DFT results

RPA@PBEsol on r2SCAN+rVV10 geometries run on two-layer MoSe₂/MoSSe heterostack (bottom to top: MoSe₂, then Se-Mo-S, on sites AbA CaC), sites lettered from the bottom, anions in capitals, strained to a common lattice (remark: not checked against measurements; sensitive to the layer spacing, which this method didn't relax) finished: energy relative to AbA BcB stacking = 0.14 meV per unit cell
LAK on r2SCAN geometries run on Ta-doped InGaZnO₄ (R3m, 6.25% of Ga sites, 7.7×10²⁰ cm⁻³), crystal with Ga and Zn in separate layers, periodic array of neutral dopants, at the undoped r2SCAN lattice, no spin-orbit coupling (remark: not checked against measurements) finished: Fermi level position above the conduction band edge of the undoped host in the rigid-band approximation (RBA) at the same electron count = 1.387 eV, electronic density of states at E_F from the undoped band structure, rigidly filled with the same number of conduction electrons = 2.2e+21 per eV per cm³
r2SCAN+rVV10 run on a free-standing (011) film of 8 cation layers cut from polar orthorhombic (Pca21) HfO2, polar axis c, with 3 H2O taken up on each face per 37 Å² cell (remark: not checked against measurements) finished: interlayer relaxation between cation layers 1 and 2 relative to the bulk (numbered from the positive polar surface) = -7.9 %, interlayer relaxation between cation layers 2 and 3 relative to the bulk (numbered from the positive polar surface) = 3.2 %, interlayer relaxation between cation layers 3 and 4 relative to the bulk (numbered from the positive polar surface) = 0.7 %, interlayer relaxation between cation layers 4 and 5 relative to the bulk (numbered from the positive polar surface) = 0.9 %, interlayer relaxation between cation layers 5 and 6 relative to the bulk (numbered from the positive polar surface) = 0.8 %, interlayer relaxation between cation layers 6 and 7 relative to the bulk (numbered from the positive polar surface) = -1.1 %
r2SCAN run on cubic yttria (No. 206), interstitial Al atom (remark: this charge state isn't settled) finished: net atomic charge of Al from Bader analysis, defect charge state 0 = 1.30 e, net atomic charge of Al from Bader analysis, defect charge state -1 = 0.24 e
rev-vdW-DF2//r2SCAN+rVV10 run on monoclinic ZrO₂(1̄11), hydroxylated (4.5 bridging OH per nm²), reaction MoOCl4 → MoOCl3* + Cl*, 1.33 nm² cell (remark: r2SCAN+rVV10 missed its lab check on barriers; includes a rearrangement of the surface) finished: surface reaction barrier starting from the adsorbed state = 0.77 eV
r2SCAN run on wurtzite beryllia (No. 186), interstitial Mo atom (remark: the spin is unsure; a lower state may be missing) finished: m_loc(Mo), q = +2, PAW-sphere projection = 1.60 μ_B, m_loc(Mo), q = +1, PAW-sphere projection = 0.82 μ_B
HSE06 on r2SCAN geometries (VASP) run on GaAs (F-43m), Y on Ga's site at the antiphase boundary on (110), after sliding sideways from the ideal structure, charge 0 (remark: not checked against measurements; the reference site may not be converged) finished: ΔE_seg (site adjacent to the fault plane, nearest position, negative = segregation favored) = 0.754 eV, E_seg at the most stable site near the fault, negative for binding = -0.175 eV
r2SCAN+rVV10 run on wurtzite-type GaN with zinc substituted on 8.33% and titanium on 8.33% of the cation sites, stress-free, one quasi-random Ga40Zn4Ti4N48 cell, lowest unconstrained path found for polarization reversal in 48 formula units finished: volume per cation at the transition state = 23.39 Å^3, axial ratio c/a at the transition state = 1.632, calculated E_gap (at the transition state) = 1.9 eV
r2SCAN-D4//ωB97X-D3(BJ) run on gas-phase dissociative electron attachment e⁻ + PCl2(OEt) → PCl(OEt)⁻ + Cl (remark: not checked against measurements) finished: thermodynamic threshold (T = 0 K) = 2.61 eV
r2SCAN + T-matrix and Boltzmann transport run on α-Ga2O3 (R-3c), N on O's site, charge -1, no free-carrier scattering, averaged over directions (remark: this method missed its lab check on dopants that give free carriers; the defect's scattering is probably a little low) finished: lattice thermal conductivity (LTC) with 1 × 10^17 defects/cm^3 at T = 300 K = 16.3 W m⁻¹ K⁻¹, lattice thermal conductivity (LTC) with 1 × 10^18 defects/cm^3 at T = 300 K = 16.3 W m⁻¹ K⁻¹, k_L (300 K, defect conc. 1e19 cm⁻³) = 16.3 W m⁻¹ K⁻¹, phononic thermal conductivity at 300 K with 1 × 10²⁰ defects per cubic centimeter = 16.0 W m⁻¹ K⁻¹, lattice thermal conductivity at 300 K for a defect concentration of 1 × 10²¹ cm⁻³ = 13.7 W m⁻¹ K⁻¹
rev-vdW-DF2 run on SiCl₂I* dissociation to SiClI* + Cl* on Si-terminated RhSi(011), a MnP-type structure indexed with b < a < c (remark: the saddle has no imaginary mode on a rigid slab) finished: TS Si···Cl distance (bond cleavage) = 2.29 Å, q_ads(TS), net Bader charge = -0.09 e, ZPVE correction to the forward barrier height = -0.01 eV
r2SCAN run on NiAl (CsCl prototype), Σ5 (310)[001] symmetric tilt grain boundary, interstitial H, one solute atom per 0.78 nm² (remark: not checked against measurements; the host has moments that may be an artifact) finished: Rice-Wang ΔW_sep per solute, most favorable free-surface site on either side of the fracture (< 0 embrittling) = -0.74 eV, change in ideal work of separation per area, solute in its most stable free-surface site on either side = -0.15 J/m^2, E_seg^FS (interstitial in bulk NiAl → lowest-energy site on either fracture surface, negative = bound) = -1.54 eV
r2SCAN run on zinc sulphide (ZnS) (No. 186), I_2 stacking fault on (0001) finished: planar fault energy = -13.3 mJ/m², unrelaxed fault energy = -12.9 mJ/m²
scalar-relativistic r2SCAN run on an isolated pair of neutral Tc and In atoms, lowest electronic state found, spin-unrestricted finished: S² expectation value at an internuclear distance of 1.4 Å = 0.00, S² expectation value at an internuclear distance of 1.5 Å = 2.03, S² expectation value at an internuclear distance of 1.6 Å = 2.03, S² expectation value at an internuclear distance of 1.8 Å = 6.10, S² expectation value at an internuclear distance of 2 Å = 6.14, S² expectation value at an internuclear distance of 2.2 Å = 6.23
scalar-relativistic r2SCAN run on neutral B atom interacting with a neutral Au atom in vacuum, lowest electronic state found, the interaction energy over the bare nuclei's repulsion (remark: not checked against measurements) finished: V(r)/[Z₁Z₂e²/(4πε₀r)] at a separation of 1.1 Å = 0.00462, V(r)/[Z₁Z₂e²/(4πε₀r)] at a separation of 1.2 Å = 0.00271, V(r)/[Z₁Z₂e²/(4πε₀r)] at a separation of 1.3 Å = 0.00136, V(r)/[Z₁Z₂e²/(4πε₀r)] at a separation of 1.4 Å = 0.000402, V(r)/[Z₁Z₂e²/(4πε₀r)] at a separation of 1.5 Å = -0.000271, V(r)/[Z₁Z₂e²/(4πε₀r)] at a separation of 1.6 Å = -0.000732
r2SCAN+rVV10//rev-vdW-DF2 run on CFCO(ads) → CF(ads) + CO(ads) on Rh(211) (remark: the same calculation in rev-vdW-DF2 missed its lab check; the slab's lower magnetic state isn't used) finished: forward activation barrier from the adsorbed reactant = 0.78 eV